Calculated properties

La3As2Se [P-3m1] was studied in r2SCAN+rVV10, where its resistivity times mean free path along worst axis equals 33.0 ×10⁻¹⁶ Ω m².